{"formula": "B diffusion along the Σ11 (113)[1-10] symmetric tilt grain boundary in fcc Rh", "xc": "RPBE", "remark": "the same calculation in r2SCAN missed its lab check", "ΔE_sub of B relative to the most stable B state there [eV]": 1.55, "interstitial boron energy relative to the most stable boron state there [eV]": 0.00}